Compound	System	Method	¹¹B isotropic HFCC [MHz]	Axial part b of the boron-11 hyperfine tensor (where A∥ = a + 2b) [MHz]	¹¹B quadrupolar coupling constant CQ [MHz]	Voronoi spin population of the atom [electrons]
h-BN	Be substitutional on B adjacent to a Be substitutional on B, at the measured lattice, charge 0, spin 1, about C1 symmetry, nucleus: B with 3 N at 1.42 to 1.44 Å, 1.42 Å from the atom with the most spin	DD-PBE0 on HSE06 geometries	-11.4	1.92	3.91	0.009